DFT results

compound  symmetry  system  method  remark  result
La6In2NF  Fm-3m  Ge substituting for In, 1 in 8  r2SCAN+SOC  -  DOS near EF (about ±0.4 eV) 0.727 states/eV per atom
Hf3Pd2Al3  P-62m, #189  -  mBEEF  -  DOS near EF (about ±0.4 eV) 0.545 states/eV per atom
TiMoSeTe3  P3m1, #156  neutral titanium monovacancy (VTi) (site 2 of 2), cell size N_atoms = 36  HSE06  -  DOS near EF (about ±0.4 eV) 0.214 states/eV per atom
AlCoNiAg  Pmmm  -  PBEsol  -  DOS near EF (about ±0.4 eV) 0.930 states/eV per atom; degree of spin polarisation around EF -53.42 %; highest spin magnetic moment among all atomic sites 0.902 Bohr magnetons
MgYPd5P2  P4/mmm, #123  substitutional cobalt impurity at the palladium site (CoPd) (14-fold site), 1/20 substitution  r2SCAN  doubtful  DOS near EF (about ±0.4 eV) 0.291 states/eV per atom; total magnetic moment per cell 1.759 Bohr magnetons; highest spin magnetic moment among all atomic sites 1.998 Bohr magnetons
CaY2ZrP4  P2/m, #10  substitutional niobium impurity at the zirconium site (NbZr), 1/4 substitution  HSE06  -  DOS near EF (about ±0.4 eV) 0.126 states/eV per atom
hP6-tungsten diboride  -  -  r2SCAN+rVV10  -  DOS near EF (about ±0.4 eV) 0.126 states/eV per atom
Ni2Al9  P21/c, #14  substitutional mercury impurity at the aluminum site (HgAl) (site 5 of 5), 1/36 substitution  PBEsol  -  DOS near EF (about ±0.4 eV) 0.328 states/eV per atom
MoPd5Ag2  I4/mmm, #139  -  PBEsol  doubtful: it relaxed to a cell whose proportions differ from the given one's by over 8%  DOS near EF (about ±0.4 eV) 0.746 states/eV per atom
SrMg5In2  Immm  Al substituting for In, 1 in 6  r2SCAN  -  DOS near EF (about ±0.4 eV) 0.356 states/eV per atom
CaCo2SiGe  I4mm, #107  neutral germanium monovacancy (VGe), cell size N_atoms = 25  LDA  -  DOS near EF (about ±0.4 eV) 0.676 states/eV per atom
Y3Ru2Al9  Immm, #71  -  TPSS  -  DOS near EF (about ±0.4 eV) 0.412 states/eV per atom
Zr2AuB2  Cmmm, #65  substitutional hafnium impurity at the zirconium site (HfZr), 1/12 substitution  HISS  -  DOS near EF (about ±0.4 eV) 0.350 states/eV per atom
La2Te5  Cmcm, #63  -  HSE06+D3(BJ)  -  DOS near EF (about ±0.4 eV) 0.187 states/eV per atom
MnFe2Co2Ni7  P4/mmm  Al substituting for Co, 1 in 8  r2SCAN  -  DOS near EF (about ±0.4 eV) 0.585 states/eV per atom; degree of spin polarisation around EF -47.98 %; total magnetic moment per cell 67.97 Bohr magnetons; highest spin magnetic moment among all atomic sites 3.578 Bohr magnetons
Sr2MgZn4Si3  P-4m2, #115  neutral nitrogen interstitial (N_i), cell size N_atoms = 30  BEEF-vdW  -  DOS near EF (about ±0.4 eV) 0.267 states/eV per atom
Mg8YZn4  C2/m, #12  -  AM05  -  DOS near EF (about ±0.4 eV) 0.351 states/eV per atom
BaRh2P2  I4/mmm, #139  substitutional nickel impurity at the rhodium site (NiRh), 1/10 substitution  N12  -  DOS near EF (about ±0.4 eV) 0.690 states/eV per atom
Sr2Ir3AgGe4  C222, #21  neutral germanium monovacancy (VGe) (site 1 of 3), cell size N_atoms = 30  PBEsol  -  DOS near EF (about ±0.4 eV) 0.577 states/eV per atom
La6Bi2AsTe3  P-1  Ge substituting for Bi, 1 in 6  HSE06  -  DOS near EF (about ±0.4 eV) 0.332 states/eV per atom
Al3BN2P2  P3m1, #156  neutral nitrogen monovacancy (VN) (next to 1 B), cell size N_atoms = 32  LDA  -  DOS near EF (about ±0.4 eV) 0.148 states/eV per atom
ScCu6O8  Fm-3m  neutral Sc vacancy, 60-atom cell  EV93  -  DOS near EF (about ±0.4 eV) 0.503 states/eV per atom
Ta7Cr  R-3m, #166  neutral boron interstitial (B_i), cell size N_atoms = 32  HSE06  -  DOS near EF (about ±0.4 eV) 0.892 states/eV per atom
Fe4PdNi7  P-1, #2  neutral antisite nickel on the iron sublattice (NiFe) (next to 3 Fe, 8 Ni and 1 Pd), cell size N_atoms = 24  HSE12s  -  DOS near EF (about ±0.4 eV) 0.245 states/eV per atom; degree of spin polarisation around EF -17.42 %; total magnetic moment per cell 37.12 Bohr magnetons; highest spin magnetic moment among all atomic sites 3.429 Bohr magnetons